Simulation summary

Task: estimate the r²SCAN+rVV10 result for Ba6N2SnTe (P-6m2).
Answer: volume 33 Å³ per atom

Task: estimate the DFT-PBEsol result for B3Dy3K2O10 (Cm).
Answer: volume 13 Å³ per atom